formula	system	functional	remark	barrier to hop into a neighbouring Ni vacancy [eV]
Au on Ni's site in amorphous Ni55W45	mean over sites	RPBE on r2SCAN geometries	not checked against measurements; a learned potential made the glass; some hops end in hardly any well; only 1 site gave a value; sites were chosen for an easy hop of the host's atom	1.65